DFT results

GGA-PBE predicts that rhombohedral barium titanium oxide (-1.2% biaxial strain parallel to (0001)) (remark: doubtful) has a m<sub>h</sub>* (harmonic average over directions) of 1.276 m₀.
r²SCAN gives SnHf<sub>2</sub>Pb<sub>3</sub>O<sub>9</sub> (P4/mmm) (remark: doubtful) a m<sub>h</sub>* (harmonic average over directions) of 1.677 m₀.
GGA-PBE gives TaScBa<sub>2</sub>O<sub>6</sub> (Amm2) (uniaxial strain ∥ [010]: +1%, transverse dimensions constant) (remark: doubtful) a m<sub>h</sub>* (harmonic average over directions) of 1.652 m₀.
DFT-LDA predicts that CuLiCl<sub>2</sub> (R-3m) (at 12 GPa) has a m<sub>h</sub>* (harmonic average over directions) of 1.171 m₀.
GLLB-SC gives PbSrPI (Pmm2) a m<sub>h</sub>* (harmonic average over directions) of 1.008 m₀.
PBEsol+U predicts that Sn<sub>2</sub>CaSrO<sub>6</sub> (P4/mmm) (remark: doubtful) has a m<sub>h</sub>* (harmonic average over directions) of 1.008 m₀.
PBE+D3(BJ) predicts that SnZnO<sub>2</sub> (P4mm) (remark: doubtful) has a m<sub>h</sub>* (harmonic average over directions) of 1.014 m₀.
PBE+D3(BJ) predicts that arsenic(III) telluride (C2/m) (+0.8% [100] uniaxial strain) (remark: doubtful: the gap is so narrow that the bands may be inverted) has a m<sub>h</sub>* (harmonic average over directions) of 0.116 m₀. Measurements on unstrained As2Te3 (C2/m) find a hole mass of 0.5 m_e.
r²SCAN gives CdPbSe<sub>2</sub> (R-3m) a m<sub>h</sub>* (harmonic average over directions) of 0.483 m₀.
WC predicts that cubic perovskite caesium magnesium fluoride (+1.5% [111] uniaxial strain) has a m<sub>h</sub>* (harmonic average over directions) of 1.257 m₀.
r²SCAN+rVV10 predicts that Ga3AlP3As (Cm) has a m<sub>h</sub>* (harmonic average over directions) of 0.230 m₀.
RPBE gives Mg2STe (R3m) (remark: doubtful) a m<sub>h</sub>* (harmonic average over directions) of 0.470 m₀.
r²SCAN predicts that TiAlPbLaO<sub>6</sub> (P4<sub>2</sub>/mmc) (ε<sub>biax</sub> = -3% in the (001) plane, all other strains zero) has a m<sub>h</sub>* (harmonic average over directions) of 0.740 m₀, a strain energy of 34.41 meV atom⁻¹ and a direction-averaged in-plane stress σ<sub>ip</sub> (positive for tension) of -16.69 GPa.
GLLB-SC gives Pd3P2S8 (P-3m1) a m<sub>h</sub>* (harmonic average over directions) of 1.535 m₀.
r²SCAN+D3(BJ) predicts that Al<sub>2</sub>CS (R3m) has a m<sub>h</sub>* (harmonic average over directions) of 0.504 m₀.
GGA-PBEsol predicts that Ag<sub>5</sub>LaBa<sub>2</sub>S<sub>6</sub> (C2/m) (+2.4% biaxial strain parallel to (001)) has a m<sub>h</sub>* (harmonic average over directions) of 0.739 m₀, a strain energy of 7.853 meV atom⁻¹ and a direction-averaged in-plane stress σ<sub>ip</sub> (positive for tension) of 2.248 GPa.